First-principles data

GFN1-xTB (tight binding) predicts that B20 CoSi (P2$_1$3) has a volume of 11.5 Å³/atom.

r2SCAN gives HfLi$_8$O$_6$ (R$\bar{3}$) (under 2.5 GPa) (remark: doubtful) a mean electron mass of 1.56 m_e.